compound, system, theory, remark, result
amorphous TiO2 with 4.1 OH per nm², "reaction [C5H5N]H* + HfCl4 → [C5H5N]HfCl3* + HCl at a full inhibitor layer of pyridine (bound by pyridine + H* → C5H6N*; 1.4 per nm²), less one molecule per cell,, 1.46 nm² cell, gas at 10 Pa", transition-state theory on optB88-vdW//r²SCAN+rVV10, not checked against measurements; one patch of a glass that a learned potential made; with estimated vibrations, log10 of the rate constant of the reaction from the adsorbed state in s⁻¹ (250 °C) -13.1
"amorphous Si3N4, surface groups: 4.3 NH2/nm² + 4.3 NH/nm²", "reaction N-[C6H12BO2]* + MoCl5 → N-MoCl4* + [C6H12BO2]Cl at a full inhibitor layer of pinacolborane (bound by HBpin + H* → BC6H12O2* + H2; 1.7 per nm²), less one molecule per cell,, 1.16 nm² surface unit cell, gas-phase pressure of 10 Pa", transition-state theory on rev-vdW-DF2//r²SCAN+rVV10, not checked against measurements; its edge-sharing tetrahedra may be unusually reactive; one patch of a glass that a learned potential made; the slab has a lower form; with estimated vibrations, log10 of the rate constant of the reaction from the adsorbed state in s⁻¹ (400 °C) -10.7
OH-terminated amorphous HfO2 (6.7 OH nm⁻²), "reaction [C2H5O]* + HfCp(NMe2)3 → NMe2* + [C2H5O]Hf(C5H5)(NMe2)2 (HfCp(NMe2)3 = (cyclopentadienyl)tris(dimethylamido)hafnium) at a full inhibitor layer of ethanol (bound by EtOH + OH* → C2H5O* + H2O; 5.9 per nm²), less one molecule per cell,, 1.19 nm² surface unit cell, gas-phase pressure of 10 Pa", transition-state theory on rev-vdW-DF2//r²SCAN+rVV10, "not checked against measurements; a higher saddle may lie on the way; from a constrained structure, not a true saddle; one patch of a glass that a learned potential made; the constraint may raise the top; with estimated vibrations", log10 of the rate constant of the reaction from the adsorbed state in s⁻¹ (250 °C) -22.3
OH-terminated amorphous SiO2 (4.1 OH nm⁻²), "reaction O-H* + Si(OH)(OtBu)3 → O-Si(OH)(OtBu)2* + tBuOH (Si(OH)(OtBu)3 = tris(tert-butoxy)(hydroxy)silane), 1.45 nm² surface unit cell, gas-phase pressure of 10 Pa", transition-state theory on HSE06-D3(BJ)//r²SCAN+rVV10, r2SCAN+rVV10 missed its lab check on sticking probabilities; one patch of a glass that a learned potential made; the slab has a lower form; with estimated vibrations, log10 of the rate constant of the reaction from the adsorbed state in s⁻¹ (250 °C) -3.0
bare (100) face of TiN, "reaction OctSH → C8H17S* + H* (by S-H scission, with the H going to the surface's N; OctSH = 1-octanethiol), 1.78 nm² surface unit cell, gas-phase pressure of 10 Pa", transition-state theory on optB88-vdW//r²SCAN+rVV10, r2SCAN+rVV10 missed its lab check on sticking probabilities, log10 of the rate constant of the reaction from the adsorbed state in s⁻¹ (250 °C) 10.2
pristine Ru(0001), "reaction [C5H6O2]H* + Ru(EtCp)(NC4H4) → [C5H6O2]Ru(NC4H4)* + EtCpH (Ru(EtCp)(NC4H4) = (ethylcyclopentadienyl)(pyrrolyl)ruthenium) at a full inhibitor layer of acetylacetone (enol) (bound by Hacac → C5H7O2* + ½ H2; 2.5 per nm²), 1.57 nm² surface unit cell, gas-phase pressure of 10 Pa", transition-state theory on rev-vdW-DF2//r²SCAN+rVV10, "not checked against measurements; from a constrained structure, not a true saddle; with estimated vibrations", log10 of the rate constant of the reaction from the adsorbed state in s⁻¹ (250 °C) -23.2
bare W(110), "reaction MoCl5 → MoCl4* + Cl* at a full inhibitor layer of thiophene (bound by thiophene → C4H4S*; 2.7 per nm²), 1.48 nm² cell, gas at 10 Pa", transition-state theory on rev-vdW-DF2//r²SCAN+rVV10, "not checked against measurements; from a constrained structure, not a true saddle; the adsorbed precursor is ionized, so this holds only at about one per cell; with estimated vibrations", log10 of the rate constant of the reaction from the adsorbed state in s⁻¹ (400 °C) 6.6
"Mo(C6H6)2-treated amorphous Al2O3 (7.2 OH/nm², Mo(C6H6) adsorbed, C6H6 released)", "reaction Mo(C6H6)* + H2 → MoH(C6H6)* + H* (with that H on an atom that held the fragment), 1.11 nm² surface unit cell, gas-phase pressure of 10 Pa", transition-state theory on HSE06-D3(BJ)//r²SCAN+rVV10, not checked against measurements; a lower path may exist; one patch of a glass that a learned potential made; the precursor's own reaction is doubtful; the saddle may be that of another motion; the slab has a lower form; with estimated vibrations, log10 of the rate constant of the reaction from the adsorbed state in s⁻¹ (250 °C) -7.5
"Cu2O(100) with a bridging OH density of 5.6 nm⁻², as a model of the native oxide on Cu", "reaction Ru(acac)2(CO)2 → Ru(acac)(CO)2* + acac* (Ru(acac)2(CO)2 = bis(acetylacetonato)dicarbonylruthenium), 1.43 nm² surface unit cell, gas-phase pressure of 10 Pa", transition-state theory on rev-vdW-DF2//r²SCAN+rVV10, this method missed its lab check on sticking probabilities; a lower path may exist; with estimated vibrations, log10 of the rate constant of the reaction from the adsorbed state in s⁻¹ (250 °C) 0.3
bare Cu(111), "reaction Hf(NEtMe)4 → Hf(NEtMe)3* + NEtMe* (Hf(NEtMe)4 = tetrakis(ethylmethylamido)hafnium) at a full inhibitor layer of butanethiol (bound by BuSH → C4H9S* + ½ H2; 6.1 per nm²), 1.48 nm² cell, gas at 10 Pa", transition-state theory on optB88-vdW//r²SCAN+rVV10, "not checked against measurements; a higher saddle may lie on the way; a surface atom is drawn up, over an unknown barrier; from a constrained structure, not a true saddle; includes a rearrangement of the surface; the top may be a constrained point on the way into the layer; with estimated vibrations", log10 of the rate constant of the reaction from the adsorbed state in s⁻¹ (250 °C) -9.6
OH-terminated amorphous Ta2O5 (4.7 OH nm⁻²), "reaction [C5H7O2]* + Ru(EtCp)2 → EtCp* + [C5H7O2]Ru(EtCp)* (Ru(EtCp)2 = bis(ethylcyclopentadienyl)ruthenium) at a full inhibitor layer of acetylacetone (enol) (bound by Hacac + OH* → C5H7O2* + H2O; 3.1 per nm²), 1.27 nm² surface unit cell, gas-phase pressure of 10 Pa", transition-state theory on ωB97M-V//r²SCAN+rVV10, "not checked against measurements; a higher saddle may lie on the way; crowded by its periodic images; from a constrained structure, not a true saddle; one patch of a glass that a learned potential made; the constraint may raise the top; the slab has a lower form; with estimated vibrations", log10 of the rate constant of the reaction from the adsorbed state in s⁻¹ (250 °C) -32.8
pristine Mo(110), "reaction Mo(NtBu)2(NMe2)2 → Mo(NtBu)(NMe2)2* + NtBu* (Mo(NtBu)2(NMe2)2 = bis(tert-butylimido)bis(dimethylamido)molybdenum) at a full inhibitor layer of aniline (bound by aniline → C6H6N* + ½ H2; 2.6 per nm²), 1.54 nm² surface unit cell, gas-phase pressure of 10 Pa", transition-state theory on rev-vdW-DF2//r²SCAN+rVV10, "not checked against measurements; from a constrained structure, not a true saddle; its electronic state is in doubt; with estimated vibrations", log10 of the rate constant of the reaction from the adsorbed state in s⁻¹ (250 °C) -59.9